GaSe(0001) [P6$_{3}$/mmc] on a hexagonal MoS$_{2}$(0001) substrate by r²SCAN+rVV10 with HSE06 band edges => valence band lineup (GaSe measured from MoS$_{2}$) 0.28 eV, conduction band lineup (GaSe measured from MoS$_{2}$) 0.62 eV
LaSeF(10$\bar{1}$2) with a LaMg$_{2}$(111) overlayer by r²SCAN+rVV10 => minimum atom–atom distance between film and substrate 2.11 angstrom, interface dipole 0.53 eV
TaSb$_{2}$(20$\bar{1}$) with a Sc$_{2}$C(0001) overlayer by r²SCAN+rVV10 => W$_{sep}$ 2.74 J m⁻², minimum atom–atom distance between film and substrate 2.75 angstrom, contact potential -0.69 eV
In$_{0.75}$Ga$_{0.25}$As$_{0.8125}$P$_{0.1875}$/In$_{0.875}$Al$_{0.125}$P interface grown on InP(001) by HSE06 with spin–orbit coupling => conduction band lineup (In$_{0.875}$Al$_{0.125}$P measured from In$_{0.75}$Ga$_{0.25}$As$_{0.8125}$P$_{0.1875}$) 0.500 eV, valence band lineup (In$_{0.75}$Ga$_{0.25}$As$_{0.8125}$P$_{0.1875}$ measured from In$_{0.875}$Al$_{0.125}$P) 0.443 eV, theoretical band gap of In$_{0.75}$Ga$_{0.25}$As$_{0.8125}$P$_{0.1875}$ 0.630 eV, theoretical band gap of In$_{0.875}$Al$_{0.125}$P 1.573 eV
AlSb(100) with a Cu$_{2}$WS$_{4}$(001) overlayer by r²SCAN+rVV10 => W$_{sep}$ 0.27 J m⁻², minimum atom–atom distance between film and substrate 2.48 angstrom, interface dipole -0.68 eV
ScRh$_{3}$/AlN(0001) by r²SCAN => interfacial energy per unit area (γ$_{int}$) 1.18 J m⁻²
amorphous In0.7Ti0.3O1N0.43 on 4H-SiC by r²SCAN with hybrid band edges (remark: a learned potential made the glass; this method failed a lab check: barrier for electrons) => CBO (In$_{0.7}$Ti$_{0.3}$O$_{1}$N$_{0.43}$ minus 4H-SiC) -1.673 eV
crystalline Pd3Ni on amorphous Al2O3 with 4.5 O/nm² between them by r²SCAN with HSE06 band edges (remark: a learned potential made the glass; doubtful) => p-type Schottky barrier 2.484 eV